Simulation summary

We ran DFT (r2SCAN) on the lanthanum iridium rhodium arsenide LaIrRhAs$_2$ (P4/nmm) and found that its DOS within ~0.2 eV of E$_F$ is 0.664 states/eV per atom. We ran DFT (PBEsol) on the (110) surface of HfZrAg (P4/mmm) (4.5 Å film) and found that its DOS within ~0.2 eV of E$_F$ is 1.337 states/eV per atom. When the (11-20) surface plane of gold bismuth antimonide AuBi$_2$Sb (R-3m) (10.7 Å slab) is calculated with hybrid DFT (HSE06) (remark: doubtful), the DOS within ~0.2 eV of E$_F$ is 0.334 states/eV per atom. When the nickel telluride Ni$_8$Te (I4/mmm) is calculated with vdW-DF2, the DOS within ~0.2 eV of E$_F$ is 1.478 states/eV per atom, the spin polarization ratio near the Fermi energy is -30.80 % and the largest local spin magnetic moment μ$_{spin}$ is 0.230 Bohr magnetons. When the (1 0 1) surface plane of Sc-Pt-Zn compound ScPt$_5$Zn$_4$ (P4/mmm) (11.4 Å slab) is calculated with r2SCAN+D3(BJ)+SOC, the DOS within ~0.2 eV of E$_F$ is 0.292 states/eV per atom. When the (1 0 0) surface plane of Co-Ga compound Co$_7$Ga$_3$ (C2/m) (11.3 Å slab) is calculated with DFT (PBEsol) (remark: doubtful: the cells may differ in a second way, such as a distortion that only some of them made, so their differences needn't come from the stated change), the DOS within ~0.2 eV of E$_F$ is 1.041 states/eV per atom, the spin polarization ratio near the Fermi energy is -50.43 % and the largest local spin magnetic moment μ$_{spin}$ is 1.536 Bohr magnetons. When Rh2Pt5 (C2/m) is calculated with OFR2, the DOS within ~0.2 eV of E$_F$ is 1.857 states/eV per atom. When the (0 0 1) surface plane of Pt-Pd-Cu compound PtPd$_2$Cu (Cmcm) (9.6 Å slab) is calculated with r2SCAN+D3(BJ) (remark: doubtful), the DOS within ~0.2 eV of E$_F$ is 1.347 states/eV per atom. We ran hybrid DFT (HSE06) on the (1 1 0) surface plane of zirconium carbide Zr$_6$C$_5$ (C2/m) (4.7 Å slab) and found that its DOS within ~0.2 eV of E$_F$ is 0.607 states/eV per atom. We ran HISS on the (10-10) surface of Mg2RhSi (P63/mmc) (3.6 Å film) (remark: doubtful) and found that its DOS within ~0.2 eV of E$_F$ is 0.260 states/eV per atom. We ran r2SCAN+rVV10 on the (0 0 1) surface plane of Co-Pt compound CoPt$_2$ (I4$_1$/amd) (5.7 Å slab) and found that its DOS within ~0.2 eV of E$_F$ is 0.955 states/eV per atom, its spin polarization ratio near the Fermi energy is -57.20 % and its largest local spin magnetic moment μ$_{spin}$ is 2.323 Bohr magnetons. We ran r2SCAN+D3(BJ) on a nanosheet of Pt$_2$TaS$_3$Se$_3$ (Cm) (1 ML) and found that its DOS within ~0.2 eV of E$_F$ is 0.362 states/eV per atom. We ran hybrid DFT (HSE06) on the (0 1 0) surface plane of Au-Cu-Ga compound Au$_4$CuGa (Cmmm) (10.9 Å slab) and found that its DOS within ~0.2 eV of E$_F$ is 0.280 states/eV per atom. We ran EV93 on the (1 1 0) surface plane of niobium platinum silicide NbPtSi (Pnma) (9.8 Å slab) and found that its DOS within ~0.2 eV of E$_F$ is 0.707 states/eV per atom. When the (0 0 1) surface plane of V-Al compound V$_2$Al$_3$ (P4$_1$32) (10.0 Å slab) is calculated with DFT (PBEsol), the DOS within ~0.2 eV of E$_F$ is 0.812 states/eV per atom. We ran optB88-vdW on the (101) surface of Hf3Ge2 (P4/mbm) (9.7 Å film) and found that its DOS within ~0.2 eV of E$_F$ is 0.802 states/eV per atom. We ran DFT (PBEsol) on the (11-20) surface of Be2Hf (P6/mmm) (7.5 Å film) and found that its DOS within ~0.2 eV of E$_F$ is 0.992 states/eV per atom. When the hafnium germanide Hf$_2$Ge (I4/mcm) is calculated with DFT (r2SCAN), the DOS within ~0.2 eV of E$_F$ is 0.364 states/eV per atom. We ran WC on the (11-20) surface plane of Sc-Pt-Ga compound Sc$_4$Pt$_3$Ga (R-3m) (11.6 Å slab) and found that its DOS within ~0.2 eV of E$_F$ is 0.626 states/eV per atom. We ran hybrid DFT (HSE06) on the (10-10) surface of Ca2RhIn3 (P63/mmc) (15.3 Å film) and found that its DOS within ~0.2 eV of E$_F$ is 0.444 states/eV per atom. When the (1 1 0) surface plane of Mo-Pt compound MoPt$_2$ (Immm) (9.0 Å slab) is calculated with DFT (r2SCAN), the DOS within ~0.2 eV of E$_F$ is 0.639 states/eV per atom. We ran BEEF-vdW on a (110)-oriented film of ordered CaSnAs$_{0.5}$P$_{0.5}$ (approx. thickness 12 Å, Ba instead of the outermost Ca) and found that its DOS within ~0.2 eV of E$_F$ is 0.271 states/eV per atom. When the (1 0 0) surface plane of Pt-Al compound Pt$_8$Al (I4/mmm) (8.3 Å slab) is calculated with DFT (LDA), the DOS within ~0.2 eV of E$_F$ is 1.280 states/eV per atom. We ran hybrid DFT (HSE06) on the (1 0 0) surface plane of Co-Ni-Al compound Co$_2$NiAl$_5$ (I4mm) (4.0 Å slab) and found that its DOS within ~0.2 eV of E$_F$ is 0.313 states/eV per atom.